Within ωB97M-V/SMD//B3LYP-D4 with no outer waters, the aqueous species Ta(C$_{2}$O$_{4}$)$_{3}$(H$_{2}$O)$_{2}$⁻ (dodecahedral, singlet, ligand bound by 6 carboxyl O; ligand, in any protonation state: oxalate) is found to have an intrinsic atomic orbital charge on Ta of 2.05 e, a mean intrinsic atomic orbital charge per oxalate ligand of -1.18 e, a mean intrinsic atomic orbital charge per water ligand of 0.24 e and an intrinsic atomic orbital charge on the most positive H of 0.452 e.